First-principles data

compound; space group; method; result
orthorhombic ZrFe10Si2; Immm; r2SCAN meta-GGA; "mean Bader atomic volume of zirconium 13.8 Å³; mean Bader atomic volume of iron 12.0 Å³; mean Bader atomic volume of silicon 14.4 Å³"
cubic CsNa3Pb4Br12; Im-3; r2SCAN+rVV10; "mean Bader atomic volume of cesium 40.8 Å³; mean Bader atomic volume of sodium 11.0 Å³; mean Bader atomic volume of lead 24.8 Å³; mean Bader atomic volume of bromine 42.9 Å³"
orthorhombic Na2CuP; Cmcm; r2SCAN meta-GGA; "mean Bader atomic volume of sodium 9.9 Å³; mean Bader atomic volume of copper 21.7 Å³; mean Bader atomic volume of phosphorus 36.0 Å³"
monoclinic TlAsF4; C2; r2SCAN meta-GGA; "mean Bader atomic volume of thallium 31.1 Å³; mean Bader atomic volume of arsenic 15.7 Å³; mean Bader atomic volume of fluorine 15.7 Å³"
PtB; P-1; r2SCAN meta-GGA; "mean Bader atomic volume of platinum 16.8 Å³; mean Bader atomic volume of boron 6.7 Å³"
triclinic Ag2Cr2O7; P-1; r2SCAN meta-GGA; "mean Bader atomic volume of silver 17.4 Å³; mean Bader atomic volume of chromium 7.3 Å³; mean Bader atomic volume of oxygen 14.5 Å³"
monoclinic Y6SiS5; C2/m; r2SCAN meta-GGA; "mean Bader atomic volume of yttrium 15.4 Å³; mean Bader atomic volume of silicon 31.9 Å³; mean Bader atomic volume of sulfur 27.6 Å³"
tetragonal MgCdGa4S8; P-4; r2SCAN meta-GGA; "mean Bader atomic volume of magnesium 6.5 Å³; mean Bader atomic volume of cadmium 19.9 Å³; mean Bader atomic volume of gallium 12.5 Å³; mean Bader atomic volume of sulfur 29.9 Å³"
orthorhombic Ba2CdS3; Pnma; r2SCAN+rVV10; "mean Bader atomic volume of barium 26.8 Å³; mean Bader atomic volume of cadmium 19.0 Å³; mean Bader atomic volume of sulfur 31.5 Å³"
trigonal LaCoRuO6; P312; r2SCAN+U; "mean Bader atomic volume of lanthanum 19.0 Å³; mean Bader atomic volume of cobalt 6.9 Å³; mean Bader atomic volume of ruthenium 9.4 Å³; mean Bader atomic volume of oxygen 12.9 Å³"
Na3PdCr2Se6; C2/m; r2SCAN meta-GGA; "mean Bader atomic volume of sodium 9.5 Å³; mean Bader atomic volume of palladium 16.4 Å³; mean Bader atomic volume of chromium 10.9 Å³; mean Bader atomic volume of selenium 30.8 Å³"
rhombohedral Ba2PdIr3O12; R-3m; r2SCAN meta-GGA; "mean Bader atomic volume of barium 26.6 Å³; mean Bader atomic volume of palladium 11.5 Å³; mean Bader atomic volume of iridium 11.0 Å³; mean Bader atomic volume of oxygen 12.3 Å³"